Calculated properties

GGA-PBEsol run on Pb2LaTaO6 (space group R-3) finished: formation enthalpy = -2.35 eV per atom
revTPSS run on Ta2O5 (space group Pbam) (remark: doubtful: it includes the strain energy of another functional's geometry) finished: formation enthalpy = -2.65 eV per atom [experiment: Ta2O5 (phase not stated): formation enthalpy = -2050 kJ/mol, or -3.04 eV/atom (293 K)]
HSE06 run on Y2Rh3Ge (space group R-3m) finished: formation enthalpy = -1.08 eV per atom
LDA run on Cu2NiPt (space group P4/mmm), lattice fixed to that of Cu2NiCo finished: ⟨vF⟩ = 2.876 10⁵ m/s, largest local spin magnetic moment μ_spin = 0.000 Bohr magnetons
HSE06 run on MnCo2Bi (space group Immm) finished: net spin moment = 1.71 μB per atom
AM05 run on PdIn (space group R-3m) finished: density of states N(E) averaged over approximately EF ± 0.2 eV = 0.395 states/eV per atom, ⟨vF⟩ = 8.166 10⁵ m/s, direction-averaged ωp = 6.946 eV, basal-plane Drude plasma energy ħω_p = 6.174 eV, ωp ∥ c = 8.276 eV, product of resistivity and electron mean free path, averaged over directions = 10.25 10⁻¹⁶ Ω m²
MACE-MPA-0 (machine-learned potential) run on ZrWN (space group P31m) finished: C44 = 79.46 GPa, ν (Hill average) = 0.340, polycrystalline longitudinal sound velocity = 4.865 km/s, vt (polycrystal) = 2.393 km/s, Debye temperature (elastic) = 331.5 K
PET-MAD-S 1.6 (machine-learned potential) run on InAlPSb (space group Pmc21) finished: vt (polycrystal) = 2.475 km/s, Debye temperature (elastic) = 273.2 K
r²SCAN run on Na2SiSeO6 (space group R3), biaxial ε∥ = +1.5%, (11-20) plane finished: c = 16.06 Å, mass per unit volume = 3.846 g/cc, mean NN distance = 1.885 Å, min. Si–1NN distance = 1.777 Å, longest Si bond length in the first coordination shell = 1.820 Å, out-of-plane strain normal to (11-20) = -0.690 %
SevenNet-l3i5 (machine-learned potential) run on BaPd2Ge (space group R-3m) finished: shear modulus (VRH average) = 18.88 GPa, E_Hill = 51.88 GPa, C11 = 114.0 GPa, C12 = 66.66 GPa, C13 = 45.18 GPa, C33 = 88.67 GPa
GGA-PBEsol run on Sc2GaN3 (space group Pmmm) finished: formation enthalpy = -1.40 eV per atom
HSE06 run on RbBrF6 (rubidium hexafluorobromate(V)) (space group R-3m), +3% (10-10) biaxial strain, out-of-plane dimension fixed finished: mean NN distance = 2.011 Å, min. F–1NN distance = 1.861 Å, longest F bond length in the first coordination shell = 1.864 Å
SevenNet-0 (machine-learned potential) run on Zr4Ag3AuZn4 (space group Imm2) finished: cell volume per atom = 18.5 Å3/atom
PET-OMat-S (machine-learned potential) run on CdPb2S3 (space group Immm) finished: cell volume per atom = 25.0 Å3/atom
optB86b-vdW run on SiGe2P4 (space group Fd-3m) finished: density of states N(E) averaged over approximately EF ± 0.4 eV = 0.482 states/eV per atom
PBEsol+DMFT run on Hf2MoN3 (space group Immm) finished: largest long-lived d-shell local moment in the paramagnetic state = 0.215 Bohr magnetons, maximum short-time (τ = 0) d-shell moment = 1.618 Bohr magnetons, quasiparticle mass enhancement factor m*/mb = 1.175
r²SCAN run on Ga3VO7 (space group R3m), biaxial ε∥ = -1%, (11-20) plane finished: length of lattice vector a = 8.035 Å, c = 6.871 Å, mass per unit volume = 4.776 g/cc, mean NN distance = 1.789 Å, min. Ga–1NN distance = 1.847 Å, longest Ga bond length in the first coordination shell = 2.025 Å
EAM (force field) run on Ta3Mo4 (space group R-3m) finished: shear modulus (VRH average) = 94.74 GPa, E_Hill = 249.7 GPa, C11 = 361.9 GPa, C12 = 168.7 GPa, C13 = 158.5 GPa, C33 = 357.8 GPa
MACE-MPA-0 (machine-learned potential) run on La2Pd2Ge (space group Immm) finished: lowest q = 0 optical phonon frequency ν_opt (minus sign if imaginary) = 58.38 1/cm
LDA run on Cd2Sn2As2BiSb (space group C2), at 2 GPa finished: calculated VBM–CBM gap = 0.00 eV
r²SCAN+SOC run on ordered NaBr0.75I0.25 (space group Pm-3m) finished: cell volume per atom = 28.4 Å3/atom
PET-MAD-S 1.6 (machine-learned potential) run on ordered Sn0.25Ge0.625Si0.125 (space group R3m) finished: cell volume per atom = 25.5 Å3/atom
HSE06 run on In2Si2S3O3 (space group P1), -1% [001] uniaxial strain (remark: without LO-TO splitting) finished: highest Γ-point phonon frequency = 888 1/cm
PET-OMat-S (machine-learned potential) run on ordered Al0.25In0.75Sb0.25As0.75 (space group Pm) finished: cell volume per atom = 29.6 Å3/atom